First-principles data

triclinic ordered Sb2Se0.5Te2.5 (space group P1, triclinic) was studied in r²SCAN+D3(BJ), where its maximum first-shell bond length around antimony equals 3.211 Å. Within PBEsol, orthorhombic ordered Ga0.75Al0.25Sb (space group Pmm2, orthorhombic) (uniaxially strained by +1.5% along [010]) is found to have a maximum first-shell bond length around antimony of 2.681 Å and a mean transverse strain ε_trans of -0.369 %. Within PBE, orthorhombic BiSbO4 (space group Cmmm, orthorhombic) is found to have a maximum first-shell bond length around antimony of 2.100 Å. beta-Sb2Te3 (P = 1.5 GPa) was studied in PBE+D3(BJ), where its maximum first-shell bond length around antimony equals 3.234 Å and its ΔV/V0 equals -4.028 %. Sb2WO6 (space group Aea2) was studied in PBEsol, where its maximum first-shell bond length around antimony equals 2.308 Å. Al2AsSb (space group Cm) (-1.6% biaxial strain in the (100) plane) was studied in PBEsol, where its maximum first-shell bond length around antimony equals 2.677 Å and its ε⊥ (normal to the (100) plane) equals 0.908 %. monoclinic Ta2Nb2As4SbP3 (space group Cm, monoclinic) ((010) biaxial strain, ε = -1%) was studied in PBEsol, where its maximum first-shell bond length around antimony equals 2.807 Å and its ε⊥ (normal to the (010) plane) equals 0.617 %. Within PBEsol, monoclinic ordered In0.375Al0.625Sb (space group Cm, monoclinic) ((010) biaxial strain, ε = +3%) is found to have a maximum first-shell bond length around antimony of 2.865 Å and an ε⊥ (normal to the (010) plane) of -1.753 %. Within PBEsol, monoclinic Ni3Sn2Sb2 (space group C2/m, monoclinic) ((100) biaxial strain, ε = -2%) is found to have a maximum first-shell bond length around antimony of 2.777 Å and an ε⊥ (normal to the (100) plane) of 2.300 %. monoclinic Ba2Sb2O5 (space group P2_1/c, monoclinic) ((001) biaxial strain, ε = +1%) was studied in r2SCAN, where its maximum first-shell bond length around antimony equals 2.114 Å and its ε⊥ (normal to the (001) plane) equals -0.615 %. orthorhombic In4Ga2As3Sb3 (space group Amm2, orthorhombic) was studied in PBEsol, where its maximum first-shell bond length around antimony equals 3.061 Å. orthorhombic In2GaAsSb2 (space group Imm2, orthorhombic) was studied in PBE, where its maximum first-shell bond length around antimony equals 2.870 Å.